Simulation summary

Compound  Symmetry  Case  Functional  Remark  Result
elemental ruthenium  -  slab cut parallel to the (0001) plane, about 11 Å thick, with Pt for the outermost Ru  r2SCAN+rVV10  -  electronic DOS in a window of about ±0.2 eV centered on the Fermi energy 0.812 states/eV per atom
iron diantimonide(010)  Pnnm, no. 58  9.6 Å film  WC  doubtful  electronic DOS in a window of about ±0.2 eV centered on the Fermi energy 0.804 states/eV per atom
C2 Ta1 Zr1(11-20)  R-3m, no. 166  8.0 Å film  DFT-LDA  -  electronic DOS in a window of about ±0.2 eV centered on the Fermi energy 0.293 states/eV per atom
Pt1 Si2 Ti1  Pmn2_1, no. 31  -  PBE+rVV10L  -  electronic DOS in a window of about ±0.2 eV centered on the Fermi energy 0.352 states/eV per atom
ordered W0.75Mo0.25(010)  Cmmm, no. 65  4.5 Å film  DFT (PBE)  -  electronic DOS in a window of about ±0.2 eV centered on the Fermi energy 0.990 states/eV per atom
Ir3 Sc1  -  slab cut parallel to the (111) plane, about 9 Å thick  rev-vdW-DF2  -  electronic DOS in a window of about ±0.2 eV centered on the Fermi energy 1.026 states/eV per atom
VNbO4  I-4m2  (100) surface, 5.8 Å film  DFT (PBEsol)  -  electronic DOS in a window of about ±0.2 eV centered on the Fermi energy 0.308 states/eV per atom; degree of spin polarisation around EF 41.06 %; maximum local spin moment 1.374 Bohr magnetons
Ir2P  Fm-3m  (111) surface, 9.7 Å film  DFT-LDA  -  electronic DOS in a window of about ±0.2 eV centered on the Fermi energy 0.351 states/eV per atom